First-principles data

β-Si3N4(10-10) with 4.5 × 10¹⁴ NH2/cm² and 4.5 × 10¹⁴ NH/cm², etch step (*N)2SiF2 + HCl(g) → (*N)SiClF2 + *NH (HCl breaking the Si-N back bond; once the site has reacted with 1 HF), periodic slab with a lateral area of 1.32 nm²
functional: r2SCAN+rVV10
remark: the saddle covers only a later part of the step
zero-point energy correction to the TS energy with respect to the isolated reactants: 0.13 eV

amorphous SiBCN with 8 at.% H (Si28B24N54C8H10 model), reaction Si-N + HBr → Si-Br + H-N of one molecule with one Si-N bond, for one typical Si–N bond of length 1.67 Å, Si bound to 3 N and 1 C, departing N bound to 3 Si, Si–N–Si angles of 124° and 140° to this bond
functional: r2SCAN+rVV10
remark: the glass is a bond-switching model; other bonds change too; this glass's gap and easiest reactions may be those of defects; the attacked bond doesn't fully break
ΔE_ZPE at the TS (vs. free gas + empty glass): 0.03 eV
ZPE correction to the reaction energy (from the gas-phase molecule and pristine glass): 0.19 eV